First-principles data

RbCu3O2 [P-3m1]
functional: r2SCAN
abs(CQ) for Cu: 37.9 MHz
highest Cu NQR frequency: 19.0 MHz
Vzz at the O nucleus: 0.98 ×10²¹ V/m²
O-site field-gradient asymmetry parameter: 0.00
abs(CQ) for O: 0.610 MHz
highest O NQR frequency: 0.183 MHz

NiSr [Cmcm, no. 63]
functional: r2SCAN
compression modulus: 34 GPa

CuNb3N [Cmcm, no. 63]
functional: r2SCAN
elastic stiffness C44: 62.7 GPa
elastic stiffness C55: 106 GPa
elastic stiffness C66: 139 GPa

SnAg6Ca2 [C2/m, no. 12]
functional: r2SCAN
DOS(EF) (with SOC): 0.29 per eV per atom

C2HCsN8 [Pc, no. 7]
functional: r²SCAN+rVV10
shortest N–H bond length: 1.08 Å
nearest-neighbour spacing d(N–N): 1.30 Å
shortest C–N bond length: 1.33 Å
shortest Cs–N bond length: 3.19 Å

Ru3Co [Pmmn, no. 59]
functional: r2SCAN
normalized volume derivative of the magnetic moment, (V/M)(dM/dV): 3.40
hydrostatic bulk modulus: 290 GPa

Sn2InMg [P4/mmm, no. 123], Sn-119 Mossbauer data
functional: r2SCAN
Sn isomer shift relative to CaSnO3 or SnO2: 2.67 mm/s
QS(Sn): 0.41 mm/s
Vzz at the Sn nucleus: -4.90 ×10²¹ V/m²
Sn-site field-gradient asymmetry parameter: 0.00

Sr5P4 [Cmce, no. 64]
functional: r²SCAN+rVV10
elastic stiffness C44: 23.3 GPa
elastic stiffness C55: 34.6 GPa
elastic stiffness C66: 17.9 GPa

HfRh2Pt8 [C2/m]
functional: r2SCAN
volume: 15.4 Å3/atom

AlCoTa [P-62m, no. 189]
functional: r2SCAN
Curie temperature: 324 K
mean-field ordering temperature: 439 K
Curie–Weiss temperature: 365 K
spin-wave bandwidth: 513 meV

LaPt2In3 [P6/mmm]
functional: r2SCAN
C_abs/V of a small sphere in water (400–700 nm): 21 μm²/μm³
C_abs/V of a small sphere in water (700–1350 nm): 7.0 μm²/μm³

Ti8Sr12O27 [P-1, no. 2]
functional: r²SCAN+U
energy above the ground-state hull: 7 meV/atom
crystal density: 4.94 g cm⁻³

Ga2In2Pt4Ba3 [P-3m1, no. 164]
functional: r2SCAN
C_abs/V of a small sphere in water (400–700 nm): 25 μm²/μm³
C_abs/V of a small sphere in water (700–1350 nm): 7.2 μm²/μm³

NbKO2F2 [P2_1/m, no. 11]
functional: r2SCAN
mh* along a: 1.6 m_e
hole effective mass along [010]: 13 m_e

ordered Ba0.5Sr0.5Pd2 [F-43m, no. 216]
functional: r2SCAN
5d-projected local density of states at the Fermi level per eV per barium atom: 0.27
4d-projected local density of states at the Fermi level per eV per strontium atom: 0.16
4d-projected local density of states at the Fermi level per eV per palladium atom: 0.12

PuCuKSe3 [Cmcm, no. 63]
functional: r²SCAN+rVV10
volume: 25.8 Å3/atom

VSrBaF6 [P-31c, no. 163]
functional: r²SCAN+U
site-projected magnetic moment of V: 2.28 μ_B

Nb5Se4 [I4/m, no. 87]
functional: r2SCAN
elastic stiffness C11: 173 GPa
elastic stiffness C12: 117 GPa
elastic stiffness C13: 77.9 GPa
elastic stiffness C33: 209 GPa
elastic stiffness C44: 74.9 GPa
elastic stiffness C66: 67.1 GPa

Au3PtBa2Sb4 [P-4m2, no. 115]
functional: r²SCAN+rVV10
shortest Au–Sb bond length: 2.71 Å
shortest Pt–Sb bond length: 2.76 Å
shortest Ba–Pt bond length: 3.57 Å

PdFr2H6 [Fm-3m, no. 225]
functional: r2SCAN
electron density-of-states effective mass: 2.5 m_e
NC (300 K): 9.9e+19 per cm³
CB1–CB2 separation: 1.33 eV
effective mass (holes): 2.3 m_e
effective hole mass for density of states calculations: 10 m_e
300 K effective density of valence-band states NV: 8.5e+20 per cm³

Hf2V3Si4 [P21/c]
functional: r2SCAN
5d-projected local density of states at the Fermi level per eV per hafnium atom: 0.37
3d-projected local density of states at the Fermi level per eV per vanadium atom: 0.97
3p-projected local density of states at the Fermi level per eV per silicon atom: 0.069

Nb3Ta2C4 [C2/m, no. 12]
functional: r2SCAN
remark: metallic, and in good metals electrons carry most of the heat
Pugh's ratio B/G: 1.55
longitudinal wave speed cL: 6.86 km/s
transverse speed of sound: 4.04 km/s
average acoustic velocity: 4.47 km/s
Debye temperature θD: 578 K
minimum lattice thermal conductivity: 1.6 W m⁻¹ K⁻¹

C16H12N2O4S [P-1, no. 2]
functional: r²SCAN+rVV10
effective hole mass 4° away from the [01−1] direction: 3.3 m_e
effective hole mass 12° away from the [111] direction: 4.6 m_e
effective hole mass along a direction 8° from the a axis: 6.7 m_e

UTl2KBr6 [R3, no. 146]
functional: HSE06
theoretical direct band gap: 3.07 eV

K4P21I [Cmcm, no. 63]
functional: r²SCAN+rVV10 shifted to the HSE06 gap
refractive index at 589 nm for light polarized along a: 2.89
nb(589 nm): 2.61
n (E ∥ c, λ = 589 nm): 2.69

ordered Sn0.25Ge0.75 [P-4m2, no. 115]
functional: r2SCAN
interband part of Im ε(ω) at a photon energy of 0.5 eV: 3.7
interband part of Im ε(ω) at a photon energy of 0.75 eV: 5.1
interband part of Im ε(ω) at a photon energy of 1 eV: 5.7
interband part of Im ε(ω) at a photon energy of 1.25 eV: 9.7
interband part of Im ε(ω) at a photon energy of 1.5 eV: 15
interband part of Im ε(ω) at a photon energy of 2 eV: 14

InTiPd2 [P6_3/mmc, no. 194]
functional: r2SCAN
interband part of Im ε(ω) at a photon energy of 0.5 eV: 17
interband part of Im ε(ω) at a photon energy of 0.75 eV: 43
interband part of Im ε(ω) at a photon energy of 1 eV: 43
interband part of Im ε(ω) at a photon energy of 1.25 eV: 31
interband part of Im ε(ω) at a photon energy of 1.5 eV: 29
interband part of Im ε(ω) at a photon energy of 2 eV: 19

GaIn2Au3 [C2/c, no. 15]
functional: r2SCAN
5d-projected local density of states at the Fermi level per eV per gold atom: 0.088
5s-projected local density of states at the Fermi level per eV per indium atom: 0.18
5p-projected local density of states at the Fermi level per eV per indium atom: 0.36
4s-projected local density of states at the Fermi level per eV per gallium atom: 0.12
4p-projected local density of states at the Fermi level per eV per gallium atom: 0.51

ordered SrIn2Ga1.5Al0.5 [P-4m2, no. 115]
functional: r2SCAN
shortest In–Ga bond length: 2.65 Å
shortest In–Al bond length: 2.79 Å
shortest Sr–In bond length: 3.56 Å

Ga3V4Sc2C3 [C2/c, no. 15]
functional: r2SCAN
net spin moment: 0.08 Bohr magnetons per atom

HfCsHTe2 [P2_1/m, no. 11]
functional: r²SCAN+rVV10
occupied Te 5s band centre relative to the VBM: -10.54 eV
electron occupation of the 5p subshell per tellurium atom: 4.6
occupied Te 5p band centre relative to the VBM: -1.96 eV

Ba4Sn2Bi5 [P2/m]
functional: r²SCAN+rVV10
5d-projected local density of states at the Fermi level per eV per barium atom: 0.27
5s-projected local density of states at the Fermi level per eV per tin atom: 0.076
5p-projected local density of states at the Fermi level per eV per tin atom: 0.42
6s-projected local density of states at the Fermi level per eV per bismuth atom: 0.038
6p-projected local density of states at the Fermi level per eV per bismuth atom: 0.52